Computed values

At the CCSD(T)//ωB97X-D3(BJ) level, the gas-phase ion-pair formation e⁻ + TiCl2(OEt) → TiCl(OEt)⁺ + Cl⁻ + e⁻ (remark: not checked against measurements) shows an Eth (thermochemical, 0 K) of 8.38 eV. At the HSE06 ΔSCF on r2SCAN geometries level, a Ga atom (neighbours O at 1.87, 1.90, 1.94 and 2.04 Å; H at 1.70 Å; nearest metal Ga at 3.04 Å; 1.7 Å from the defect) at an O vacancy holding two H (charge 0; as two H on metals; the missing O was bonded to 2 In and 2 Ga; nearest metals Ga at 1.8 Å, In at 2.1 Å, Ga at 2.4 Å, In at 2.5 Å and In at 3.6 Å) in melt-quenched amorphous InGaZnO4 (quench rate 270 K/ps) (remark: not checked against measurements; a learned potential made the glass) shows a Ga 2p core-level binding energy shift relative to the Ga average in the defect-free film of 0.24 eV. At the r2SCAN+rVV10 level, a freestanding anatase-phase (I41/amd) TiO2 nanosheet with (100) faces and 4 cation layers (nothing adsorbed on either face) (remark: this method missed its lab check) shows a cation interlayer relaxation Δd_1,2 vs. bulk (counted from the surface inward, top and bottom averaged) of -21.5 % and a cation interlayer relaxation Δd_2,3 vs. bulk (counted from the surface inward, top and bottom averaged) of 21.5 %. At the ωB97M-V//ωB97X-D3(BJ) level, the unimolecular decomposition WClBr4⁻ → Br + WClBr3⁻ in vacuum (remark: not checked against measurements; far from the other functionals) shows a dissociation energy D_0 of 3.12 eV. At the B2GP-PLYP-D3(BJ)//ωB97X-D3(BJ) level, the gas-phase dissociative electron attachment e⁻ + MgCl(SMe) → Mg(SMe)⁻ + Cl (remark: not checked against measurements) shows an Eth (thermochemical, 0 K) of 3.39 eV. According to ωB97M-V/C-PCM//B3LYP-D4, the aqueous cleavage of the Si-Si bond of SiH3-SiH3 (a cluster model of silicon) by F⁻ (3 extra explicit H2O, [etchant] = 1 M, associative pathway) (remark: this method missed its lab check; no saddle was found, so a constrained structure stands in for it; in ωB97M-V/SMD it lies below a neighboring minimum, so is no barrier from that side) has a ΔG(TS2, Si–Si cleavage) vs. separated reactants at 25 °C of 76.3 kJ/mol. At the DFT-r2SCAN level, an O atom (bonded to 3 In and 1 Ga; 2.93 Å from the defect) at an O vacancy (charge 0; the missing O was bonded to 2 In and 1 Ga; nearest metals Ga at 1.6 Å, In at 1.9 Å, In at 2.6 Å, In at 3.5 Å and In at 3.7 Å) in a-InGaZnO (In:Ga:Zn = 3:1:1) (remark: such values missed their lab check; a learned potential made the glass; it may ionize in a larger cell) shows a ¹⁷O C_Q of -2.36 MHz and an electric field gradient asymmetry parameter of 0.06. According to HSE06 on r2SCAN geometries, Si3Ge (P-4m2) with B on 6.25% of the Ge sites (7.5×10²⁰ cm⁻³) (ordered alloy, periodic array of neutral dopants, at the undoped r2SCAN lattice, no spin-orbit coupling) (remark: this method missed its lab check) has a calculated change in Eg on adding as many holes to the undoped host in jellium of -0.022 eV, a m*h,opt of the undoped host at matched carrier density with jellium compensation of 0.343 m_0 and an unscreened plasma energy of the pristine host with as many holes and a uniform compensating background charge of 1.74 eV. At the DFT-PBEsol level, the (111) surface of copper covered by one quarter of a monolayer of nitrogen (remark: the added element's arrangement is assumed) shows an E_vac − EF of 5.91 eV. According to r2SCAN on r2SCAN+rVV10 geometries, a C atom (bonded to 2 O and C) of intact adsorbed EtCOOH on bare Rh(111) (coverage 1.01 per nm²) has a Bader atomic charge q(C) in the electronic ground state of 1.56 e, a net Bader charge of the core-ionized carbon atom, core-hole charge included of 0.36 e and a number of electrons gained by the adsorbate on core-hole formation from Bader analysis, which overestimates the charge transfer of 0.88. According to DFT-HSE06, an O vacancy near the nitrided SiO2/4H-SiC interface (polar faces) (Si-face 4H-SiC(0001) with nitrided SiO2, site bonded to 2 Si in the amorphous SiO2, 0.9 Å from interface 1) (remark: one site in one model; this method missed its lab check; includes rebonding) has a ΔQ between the relaxed geometries of charge states +2 and 0 of 7.3 amu^½ Å. At the r2SCAN-D4//ωB97X-D3(BJ) level, gaseous LuMe (name: methyllutetium) (remark: not checked against measurements) shows a vertical IE of 6.29 eV and a first adiabatic ionization energy of 6.28 eV. At the HSE06-D3(BJ)//r2SCAN+rVV10 level, the reaction N-H* + Hf(NEtMe)4 → N-Hf(NEtMe)3* + HNEtMe (first ligand exchange) on β-phase Si3N4(0001) with surface group densities of 6.0 nm⁻² (NH2) and 6.0 nm⁻² (NH) (in-plane supercell area 1.50 nm²) (remark: not checked against measurements; includes a rearrangement after desorption) shows an E_des (product) of -0.22 eV. At the DD-PBE0 on r2SCAN geometries level, interstitially incorporated Mg in amorphous Al2O3 (mean of per-cell minimum-energy sites) (remark: not checked against measurements; a learned potential made the glass; charge or spin leaves the guest in some cells; a charge between them is left out, as it didn't stay on the guest) shows a charge-state transition level (0/+2) referenced to the VBM of 5.52 eV. At the RPBE//rev-vdW-DF2 level, the (10-10) facet of titanium silicide Ti5Si3 in P6_3/mcm, hexagonal (outer planes as cut: Ti2/Ti2/Ti2Si2/Ti2 at depths of 0.0/0.5/2.2/3.8 Å) (remark: not checked against measurements) shows a surface formation energy (at mid-range chemical potentials) of 2.81 J/m2. According to RPBE//r2SCAN+rVV10, the reaction Si3H8(g) → Si2H5* + SiH3* (dissociative adsorption) at the two atoms of one dimer (bare Si and bare Si) on otherwise H-covered Si(001) with a (2×1) reconstruction (in-plane supercell area 2.36 nm²) (remark: not checked against measurements) has an adsorption energy before reaction (negative if bound) of 0.19 eV and an E_rxn (product vs. separated reactants) of -1.72 eV. According to ωB97M(2)//PBE0-D3(BJ), gaseous RuBr4 has an energy of the quintet relative to the singlet of 43.5 kJ/mol and an energy of the triplet relative to the singlet of 37.2 kJ/mol. At the PBEsol on r2SCAN geometries level, Ge on Al's site at the antiphase boundary on (110) in RuAl in Pm-3m (with a shift of 1/2[1-11], after sliding sideways from the ideal structure) (remark: not checked against measurements) shows a segregation energy at the site closest to the fault plane (negative = bound) of 0.127 eV and a minimum segregation energy among sites near the fault, negative if attractive of 0.014 eV. At the rev-vdW-DF2 level, SiI3N(C(CH3)(NCH(CH3)2))(CH(CH3)2) adsorbed on Ni-terminated δ-Ni2Si(100) (axes b < a < c) (remark: a lower, chelated state may have been missed) shows a d(N_ads–Ni_surf), shortest of 2.02 angstrom, a d(I_ads–Ni_surf), shortest of 2.50 angstrom, a longest C-C bond length in the adsorbate of 1.53 angstrom, a longest C-N bond length in the adsorbate of 1.52 angstrom, an internal N-Si bond length of the adsorbate of 1.74 angstrom and a longest Si-I bond length in the adsorbate of 2.55 angstrom. According to r2SCAN+rVV10, a top Zn atom (originally bonded to 5 F) carrying 1 I (the surface has 1 F fewer) on ZnF2 (110) (1.65 nm² slab cell) has a Bader charge of the Zn atom of 1.41 e, an outward relaxation of the Zn atom of 0.12 angstrom, a minimum Zn-surface bond length of 2.04 angstrom and a CN of Zn to the surface (remaining bonds, excluding ligands) of 5. At the transition-state theory on rev-vdW-DF2//r2SCAN+rVV10 (no better than guessing on published processes) level, the initial uptake of tetrakis(dimethylamido)hafnium after the inhibitor butanal (100 Pa; a layer with a one-molecule gap in each cell wherever it stays) on clean Mo(110) vs. amorphous HfO2 with 6.7 OH/nm² (10 Pa precursor partial pressure) (remark: this method missed its lab check on sticking probabilities; first steps on ideal surfaces, not a film's selectivity; one patch of a glass that a learned potential made; this approach missed its lab check on selectivity; uptake on HfO2 is rough; uptake on Mo(110) may be too high) shows a log10 of the uptake rate ratio of Mo(110) to HfO2 at 150 °C of -28.2, a log10 of the uptake rate ratio of Mo(110) to HfO2 at 250 °C of -24.8 and a log10 of the uptake rate ratio of Mo(110) to HfO2 at 350 °C of -22.2. At the r2SCAN ΔSCF on r2SCAN+rVV10 geometries level, an O atom (bonded to S; one of 2 alike) of gaseous sulfuryl chloride (SO2Cl2) (one molecule in free space) shows an O 1s binding energy (referenced to the vacuum level, calibrated to one measured line) of 539.52 eV, an O 1s CLS relative to O coordinated to 2 H in an isolated H2O molecule of -0.38 eV, an O 1s CLS in the initial-state approximation, relative to O bonded to 2 H in an isolated H2O molecule of 1.55 eV and an O 1s core-level shift minus its initial-state part, relative to O bonded to 2 H in gas-phase H2O of -1.93 eV. At the r2SCAN+rVV10 level, a t-Hf0.5Zr0.5O2 (112) slab in vacuum (P42/nmc, 8 cation layers) (orientation given in the axes of a 3.6 × 3.6 × 5.2 Å cell, Hf planes alternating with Zr planes, 4 H2O per surface, in-plane cell area 37 Å²) (remark: the same calculation in HSE06 missed its lab check; it may have no barrier to the lower form; sensitive to the arrangement of H; only metastable; the k-mesh can miss a band edge) shows a bulk-referenced ionization potential (average of the two surfaces) of 6.33 eV. At the PBE0-D3(BJ)/SMD//B3LYP-D4 level, Ge–Si bond cleavage in GeF3-SiH3 (a cluster model of SiGe) by OH⁻ in aqueous solution (3 extra explicit H2O, [etchant] = 1 M, associative pathway) (remark: this method missed its lab check; the change with temperature is unreliable; ωB97M-V's barriers for Ge and SiGe are far above those from measured etch rates) shows a common logarithm of the transition-state theory (TST) rate per bond per second in 1 molar etchant at 80 °C of -9.1. At the DFT-PBEsol level, migration of the Ge interstitial in C-type Y2O3 (path: the lowest for long-range travel, charge 0) (remark: not checked against measurements) shows a migration barrier Em of 0.84 eV. At the transition-state theory on HSE06-D3(BJ)//r2SCAN+rVV10 level, the reaction W(CO)6 → W(CO)5* + CO at a full inhibitor layer of (dimethylamino)trimethylsilane (bound by SiMe3(NMe2) + H* → SiC3H9* + C2H7N; 2.8 per nm²), less one molecule per cell, on amorphous SiO2 with 4.1 OH/nm² (1.45 nm² surface unit cell, gas-phase pressure of 10 Pa) (remark: not checked against measurements; one patch of a glass that a learned potential made; the slab has a lower form; with estimated vibrations) shows an Arrhenius activation energy of the reaction from the adsorbed state at 250 °C of 1.69 eV, a log10 of the rate constant from the adsorbed state in s⁻¹ at 250 °C of -4.1, a log10 kr (reverse reaction, kr in s⁻¹) at 250 °C of 8.1, a −kB d ln k_des/d(1/T) of the gaseous product at 250 °C of 0.08 eV, a log10[k_des(product) (s⁻¹)] at 250 °C of 12.9 and a log10 of the reactive sticking coefficient at 250 °C of -14.9. At the r2SCAN ΔSCF on r2SCAN+rVV10 geometries level, a Cl atom (in Cl2HHfO; bonded to Hf; one of 2 alike) of the adsorbed product of the step O-HfCl3* + H2O → O-HfCl2(OH)* + HCl (earlier: HfCl4 binds at O-H and loses Cl as HCl) on amorphous HfO2 with 6.7 OH groups/nm² (adsorbate coverage of 0.84 per nm²) (remark: not checked against measurements; one small patch, and a learned potential made the glass; the product may have lower forms) shows a Cl 2p3/2 binding energy minus that of Cl bonded to Hf in gaseous HfCl4 of -2.82 eV, a Cl 2p3/2 binding-energy shift excluding final-state relaxation, relative to Cl bound to Hf in gaseous HfCl4 of -2.04 eV and a screening contribution to the Cl 2p3/2 binding energy shift with respect to Cl bound to Hf in gaseous HfCl4 of -0.78 eV. At the scalar-relativistic CCSD(T) level, the Y–Cd pair (neutral atoms, isolated) (lowest-energy electronic solution found, vs. two non-interacting atoms) (remark: not checked against measurements) shows a potential energy of interaction with the atoms 3 Å apart of -0.057 eV. According to r2SCAN+rVV10, the reaction H(g) + H* → H2(g) (abstraction by a radical) at a surface N adatom on H-terminated GaN(0001)-(2×2) with N adatoms (in-plane supercell area 1.05 nm²) has a TS distance between the two H atoms that become bonded of 0.84 angstrom, a R(N-H) in the transition-state geometry, bond broken of 1.41 angstrom and a lower bound on ν_imag at the transition state of 779 cm^-1. According to rev-vdW-DF2, the reaction tmeda* → CH3N(CH3)CH2CHN(CH3)CH3* + H* on Si-terminated CoSi2(111) (tmeda: tetramethylethylenediamine) has a length of the breaking C-H bond in the transition state of 1.43 angstrom, an imaginary frequency of the transition state (magnitude, rigid slab) of 803 cm^-1, a net QTAIM charge on the adsorbate in the transition state of -0.16 e and a ΔZPE‡ (forward) of -0.16 eV. According to PBE0-D3(BJ)/SMD//B3LYP-D4, the aqueous cleavage of the Si-Si bond of SiH2(OH)-SiH3 (a cluster model of silicon) by water (3 further explicit waters, in pure water, an alternative to the lowest path found, associative path) (remark: this method missed its lab check) has a Gibbs energy of activation at 25 °C taken as the largest increase from the reactants or any preceding minimum of 104.0 kJ/mol. According to ωB97X-D3(BJ), the gas-phase protolysis Ru(EtCp)(dmpd) + CH3OH → Ru(CH3O)(dmpd) + EtCpH (EtCpH: 1-ethylcyclopentadiene, dmpd: 2,4-dimethylpentadienyl) has a Ru-O bond length in the first product (bond formed by the reaction) of 1.87 angstrom, a Ru-O Mayer BO (bond formed, product 1) of 0.77, a Ru Hirshfeld charge (first product) of 0.42 e, a newly formed H–C bond distance in product 2 of 1.11 angstrom and a Mayer bond order of the second product's new hydrogen–carbon bond of 0.92.